crystal & symmetry & system & theory & remark & result \\
\hline
amorphous In-Ga-O with In:Ga = 1:2 & - & Ga atom (bonded to 4 O at 1.81 to 1.90 Å) (the lower in coupling of 2 such), pristine structure from quench run 1 & HSE06 on r2SCAN geometries & such values missed their lab check; a learned potential made the glass; the sign means little, as η is near 1 & nuclear quadrupole coupling constant C_Q of ⁷¹Ga -16.4 MHz \\
α-quartz SiO2 & P3221 & Au on Si's site, net spin 1 μB at charge -2 and 0 μB at charge -3, in a metastable form at charge -2 & HSE06 & an unsure charge correction & mass-weighted displacement ΔQ between charge states -2 and -3 6.90 amu^½ Å; largest atomic displacement between the -2 and -3 charge states 0.72 Å \\
single Cr atom on free-standing 1H-MoS2 monolayer with a double O_S substitution at one S column & - & - & RPBE on r2SCAN+rVV10 geometries & the same calculation in r2SCAN+rVV10 missed its lab check; the path crosses beside the opening & transition-state energy for penetration relative to the free atom 1.54 eV; energy relative to an adatom on the pristine sheet at the transition state for passing through 2.37 eV \\
SiH2F + Br⁺ + 2e⁻ channel in the electron ionization of gas-phase SiH2FBr & - & - & CCSD(T)//ωB97X-D3(BJ) & not checked against measurements & thermodynamic threshold (T = 0 K) 15.79 eV \\
2H-AlN & - & interstitial O (O(i)), direction-averaged, at a neutral defect density of 1e20 cm^-3 & HSE06 (partly with r2SCAN force constants) + T-matrix and Boltzmann transport & the same calculation in r2SCAN missed its lab check & k_L (T = 200 K) 294 W m⁻¹ K⁻¹; k_L (T = 400 K) 141 W m⁻¹ K⁻¹; k_L (T = 600 K) 95.4 W m⁻¹ K⁻¹ \\
Cu monomer on a monolayer of Rh strained pseudomorphically to Ir(111) & - & - & RPBE & the same calculation in r2SCAN+rVV10 missed its lab check on metal adatoms; the added element's arrangement is assumed & ΔE_ads from the free atom (negative = exothermic) -2.621 eV \\
rutile (O2Ti) & - & interstitial Ni (Ni(i)) & r2SCAN with HSE06 band edges & a lower state may be missing; such peaks were too low in GaN & PL peak position for radiative electron capture by the +3 charge state 1.02 eV \\
As-substituted 3C-SiC (F-43m) at a doping level of 3.0×10²¹ atoms/cm³ (6.25% of C lattice positions) & - & without spin-orbit coupling, periodic arrangement of neutral dopant atoms, undoped bulk r2SCAN cell dimensions & LAK on r2SCAN geometries & the same calculation in HSE06 missed its lab check & calculated host band gap change from the same number of free electrons alone (jellium countercharge, no dopant atoms) -0.103 eV; optical effective mass for the same electron doping modelled by a uniform neutralising background instead of dopants 0.414 m_e; unscreened plasma frequency of the undoped host with the same number of electrons in a jellium background 3.17 eV \\
chlorine-terminated Si(110) surface & - & reaction BH3(g) + Cl* → BH2* + HCl(g) (exchange with a surface group; the two bonds swap partners) at a surface Si atom, cell cross-section 1.25 nm² parallel to the surface & r2SCAN+rVV10 & not checked against measurements; includes the strain of a crowded layer & reaction energy ΔE, separated reactants → separated products 0.34 eV \\
zincblende CSi & - & C-site La (LaC), 1E20 defects/cm3 of charge +3, La relaxes away from the ideal site, phonon scattering by carriers not included & r2SCAN + T-matrix and Boltzmann transport & this method missed its lab check on dopants that give free carriers; the defect's scattering is probably a little low & average inverse relaxation time for phonon-defect scattering at 2 THz (force-constant change ΔK only) 0.52 ns⁻¹; average inverse relaxation time for phonon-defect scattering at 3 THz (force-constant change ΔK only) 3.8 ns⁻¹; average inverse relaxation time for phonon-defect scattering at 4 THz (force-constant change ΔK only) 28 ns⁻¹; average inverse relaxation time for phonon-defect scattering at 6 THz (force-constant change ΔK only) 190 ns⁻¹; average inverse relaxation time for phonon-defect scattering at 8 THz (force-constant change ΔK only) 220 ns⁻¹; average inverse relaxation time for phonon-defect scattering at 12 THz (force-constant change ΔK only) 200 ns⁻¹ \\
zincblende AsGa & - & interstitial Ru (Ru(i)), most stable configuration of each charge state & HSE06 & - & triply degenerate eigenvalue of the elastic dipole tensor (q = +2, E_F = E_v, > 0 for dilatation of the crystal) 2.9 eV \\
slab model of the monoclinic ZrO2 (001) surface (P21/c, free-standing, 6 cation layers) & - & adsorbate density 2 HF/27 Å² on each face & r2SCAN on r2SCAN+rVV10 geometries & not checked against measurements; sensitive to the arrangement of H & magnitude of the vacuum potential step across the slab 0.00 eV \\
pristine (001) facet of C54-type TiSi2 & - & F atom (bonded to B) of intact adsorbed BF3, at a coverage of 0.64/nm² & RPBE ΔSCF on r2SCAN+rVV10 geometries & its lab check passed, but had no case like this; the thin slab distorts; the surface is metastable, as it has a lower form & binding energy of the F 1s photoemission line (zero at the Fermi level, calibrated using one measured line) 686.12 eV \\
a single Ru adatom on TiN(111), with a full layer of F in the places of the next N & - & - & RPBE & the same calculation in r2SCAN+rVV10 missed its lab check on metal adatoms; an idealized termination & ΔE_ads from the free atom (negative = exothermic) -1.929 eV \\
interstitial H in amorphous In-Ga-Zn oxide (In:Ga:Zn = 4:1:1) & - & 174-atom sample no. 2 & HSE06 + transition-state theory with r2SCAN prefactors & a learned potential made the glass; the activation energy is too high, to judge by measurements & log10 of the defect diffusion coefficient in cm²/s for charge state +1 at 100 °C -18.2; log10 of the defect diffusion coefficient in cm²/s for charge state +1 at 200 °C -14.8; log10 of the defect diffusion coefficient in cm²/s for charge state +1 at 300 °C -12.5; log10 of the defect diffusion coefficient in cm²/s for charge state +1 at 400 °C -10.9 \\
wurtzite AlN with Zn on 12.5% of the cation sites and Mo on 4.17% of the cation sites & - & stress-free, one quasi-random Al40Zn6Mo2N48 cell & r²SCAN & - & open-circuit longitudinal sound velocity along the c axis 9.59 km s⁻¹ \\
gaseous GeMe3(vinyl) & - & name: trimethyl(vinyl)germane & ωB97M-V without VV10//ωB97X-D3(BJ) & - & electric dipole moment 0.19 D \\
MgO & Fm-3m & magnesium–oxygen divacancy (VMg–VO), in the q = -2 charge state & r²SCAN & such values missed their lab check & initial-state O 1s BE shift vs. the perfect crystal (avg. of 4 atoms, 2.5 Å from defect center) -1.53 eV; initial-state shift in O 1s core-electron binding energy (ΔCEBE) from its perfect-crystal value, for a single atom 3.3 Å from the defect center -1.53 eV \\
gas-phase dissociation AuMe(PF3)⁻ → Au(PF3)⁻ + CH3 & - & - & ωB97M-V//ωB97X-D3(BJ) & not checked against measurements & ΔE of dissociation at 0 K 1.88 eV \\
otherwise bare GaSb(110) & - & reaction H* → H(g) (desorption of a radical) at a surface Ga atom, an adjacent Sb free of adsorbates, cell area 1.58 nm² & RPBE//r2SCAN+rVV10 & not checked against measurements & desorption reaction energy 1.70 eV \\
the reaction AlH(EtCp)* → AlH* + (EtCp)* on Al/Co-terminated CoAl(110) & - & - & optB88-vdW//rev-vdW-DF2 & the same calculation in rev-vdW-DF2 missed its lab check; no saddle, and the path may rise further & activation energy along the proposed path, from the adsorbed reactant 0.73 eV \\
amorphous Si3N4, surface groups: 4.3 NH2/nm² + 4.3 NH/nm² & - & reaction [C5H7O2]* + TiCl4 → Cl* + [C5H7O2]TiCl3 at a full inhibitor layer of acetylacetone (enol) (bound by Hacac + NH2* → C5H7O2* + NH3; 3.4 per nm²), at a gas pressure of 10 Pa, in a 1.16 nm² simulation cell & transition-state theory on r2SCAN+rVV10 & not checked against measurements; a higher saddle may lie on the way; its edge-sharing tetrahedra may be unusually reactive; one patch of a glass that a learned potential made; the slab has a lower form; with estimated vibrations & log10 of the site-normalised net rate (s⁻¹) at 150 °C, parallel reactions not considered -30.6; log10 of the site-normalised net rate (s⁻¹) at 250 °C, parallel reactions not considered -24.7; log10 of the site-normalised net rate (s⁻¹) at 350 °C, parallel reactions not considered -20.7 \\
dissociation of adsorbed SiClI2 into SiI2* and Cl* on Si-terminated t-WSi2(112) (tetragonal) & - & - & r2SCAN+rVV10//rev-vdW-DF2 & the same calculation in rev-vdW-DF2 missed its lab check; no saddle was found on the path & activation energy along the proposed path, from the adsorbed reactant 0.20 eV \\
wurtzite OZn & - & Li–Sn defect pair (LiZn–SnZn), in the q = +1 charge state & r²SCAN & such values missed their lab check, which had only other elements & initial-state Zn 2p BE shift vs. the perfect crystal (avg. of 2 atoms, 2.9 Å from defect center) 0.67 eV; initial-state shift in Zn 2p core-electron binding energy (ΔCEBE) from its perfect-crystal value, for a single atom 3.5 Å from the defect center 0.13 eV; mean Zn 2p BE shift vs. defect-free bulk in the initial-state approximation (2 atoms 4.1 Å from the defect centre, lower-valued of 2 groups at this distance) 0.07 eV; Zn 2p BE shift vs. defect-free bulk in the initial-state approximation (single atom 4.1 Å from the defect centre, higher-valued of 2 environments at this distance) 1.24 eV; initial-state Zn 2p BE shift vs. the perfect crystal (avg. of 2 atoms, 4.4 Å from defect center) 0.11 eV \\